Computed values

[HSE06 ΔSCF on r2SCAN+rVV10 geometries] clean rutile-TiO2(110) slab, surface Ti atom (bonded to 5 O, and to O of the adsorbate; 1.3 Å below the adsorbate-free surface's top heavy atom) beside reacted MoO2Cl2 (split into ClMoO2 (on O and Ti) and Cl (on Ti)), adsorption density 0.87 nm⁻² (remark: its lab check passed, but had no case like this; its calibration, in a metal, may not carry over; other products may be lower; less sure for a transition metal in a compound): core-level Ti 2p3/2 binding energy (from the vacuum level of the adsorbate-free surface, calibrated to one measured line) = 464.45 eV